Calculated properties

compound & space group & theory & remark & result \\
\hline
Cr$_{3}$Al & Pm$\bar{3}$n & r2SCAN & With all its spins parallel, the crystal lies 157 meV per spin above this order in r2SCAN, which is far less than in the model. So its spins don't follow the model, and none of these values can be relied on & mean combined spin moment of each Cr atom and the polarization it induces 3.16 μ_B \\
Zr$_{3}$MnRu$_{2}$ & P4/mmm & r2SCAN & - & mean combined spin moment of each Mn atom and the polarization it induces 1.73 μ_B \\
MgCr2F12 & P-1 & r2SCAN+U+rVV10 & - & mean combined spin moment of each Cr atom and the polarization it induces 1 μ_B \\
ScMn$_{4}$Al$_{8}$ & I4/mmm & r2SCAN & With all its spins parallel, the crystal lies 22 meV per spin above this order in r2SCAN, which is far less than in the model. So its spins don't follow the model, and none of these values can be relied on & mean combined spin moment of each Mn atom and the polarization it induces 2.34 μ_B \\